tetragonal tin silicide SnSi2 in I4/mmm / PET-OMat-S (machine-learned potential) / energy relative to the C2/m phase 61.33 meV/atom